DFT results

| Formula | Space group | Method | Remark | Formation energy referenced to the P63/mcm phases of CoCl3 and CoBr3 [meV atom⁻¹] |
|---|---|---|---|---|
| ordered CoBr2.5Cl0.5 | Amm2, orthorhombic | DFT-HSE06 | doubtful: it includes the strain energy of another functional's geometry | 0.603 |